Within r2SCAN meta-GGA, a neutral P vacancy defect (site 2 of 3) in Y$_{8}$P$_{4}$Se$_{3}$ [No. 12] (30-atom host supercell, chemical potentials taken from the elemental phases) is found to have a formation energy E$_{f}$ of 4.40 eV. A neutral Te-on-Se antisite defect (site 4 of 6) in ZrTiSe$_{3}$Te [No. 6] (24-atom host supercell, chemical potentials taken from the elemental phases) was studied in rVV10, where its formation energy E$_{f}$ equals 0.74 eV. A neutral In vacancy defect (site 1 of 2) in FeRh$_{4}$ZnIn$_{2}$ [No. 123] (32-atom host supercell, chemical potentials taken from the elemental phases) was studied in r2SCAN+rVV10 (remark: doubtful: it includes the strain energy of another functional's geometry), where its formation energy E$_{f}$ equals 3.50 eV. A neutral Pt vacancy defect (site 2 of 3) in Pt$_{5}$PdZn$_{2}$ [No. 55] (32-atom host supercell, chemical potentials taken from the elemental phases) was studied in r2SCAN+SOC, where its formation energy E$_{f}$ equals 1.31 eV. A neutral Zn vacancy defect (site 1 of 2) in Cd$_{2}$HgZn$_{2}$S$_{5}$ [No. 8] (30-atom host supercell, chemical potentials taken from the elemental phases) was studied in PET-OMat-S (machine-learned potential), where its formation energy E$_{f}$ equals 3.99 eV. A neutral Fe-on-Nb antisite defect (12-fold site) in Nb$_{5}$Fe$_{4}$Si$_{4}$ [No. 87] (26-atom host supercell, chemical potentials taken from the elemental phases) was studied in r2SCAN+rVV10 (remark: doubtful: the cells may be in different spin or electronic states, so their differences needn't come from the stated change), where its formation energy E$_{f}$ equals -0.56 eV. A neutral Ba vacancy defect (15-fold site) in Ba$_{2}$YB$_{2}$O$_{6}$Cl [No. 11] (48-atom host supercell, chemical potentials taken from the elemental phases) was studied in DFT (PBEsol), where its formation energy E$_{f}$ equals 9.24 eV. Within DFT (PBEsol), a neutral P vacancy defect in La$_{2}$PTe [No. 166] (28-atom host supercell, chemical potentials taken from the elemental phases) is found to have a formation energy E$_{f}$ of 4.01 eV. A neutral Na vacancy defect (site 1 of 2) in Na$_{3}$GaF$_{6}$ [No. 148] (30-atom host supercell, chemical potentials taken from the elemental phases) was studied in SevenNet-0 (machine-learned potential), where its formation energy E$_{f}$ equals 4.86 eV. Within r2SCAN meta-GGA, a neutral Ba vacancy in BaPt2As2 [I4/mmm] (25-atom cell, from the pure elements) is found to have a formation energy E$_{f}$ of 4.11 eV. Within rev-vdW-DF2, a neutral S-on-Se antisite defect (site 5 of 5) in Hf$_{5}$S$_{3}$Se$_{5}$Te$_{2}$ [No. 156] (45-atom host supercell, chemical potentials taken from the elemental phases) (remark: doubtful: it includes the strain energy of another functional's geometry) is found to have a formation energy E$_{f}$ of -0.51 eV. A neutral N vacancy defect (site 1 of 2) in In$_{3}$NP$_{2}$ [No. 8] (36-atom host supercell, chemical potentials taken from the elemental phases) was studied in r2SCAN meta-GGA, where its formation energy E$_{f}$ equals 1.15 eV. A neutral Se vacancy defect (next to 2 Mg, 3 Na and 1 Zr) in Na$_{2}$MgZrSe$_{4}$ [No. 10] (32-atom host supercell, chemical potentials taken from the elemental phases) was studied in HSE06 hybrid DFT (remark: doubtful: it includes the strain energy of another functional's geometry), where its formation energy E$_{f}$ equals 3.24 eV. A neutral Al vacancy defect in ZrNbAl$_{4}$ [No. 216] (24-atom host supercell, chemical potentials taken from the elemental phases) was studied in r2SCAN meta-GGA, where its formation energy E$_{f}$ equals 0.95 eV. A neutral Mg-on-Ga antisite defect in MgAu$_{8}$Ga$_{2}$ [No. 2] (33-atom host supercell, chemical potentials taken from the elemental phases) was studied in DFT (PBEsol), where its formation energy E$_{f}$ equals -1.03 eV. Within DFT (PBEsol), a neutral Si-on-Ga antisite defect in CdGa$_{2}$SiO$_{6}$ [No. 164] (40-atom host supercell, chemical potentials taken from the elemental phases) (remark: doubtful) is found to have a formation energy E$_{f}$ of -1.55 eV.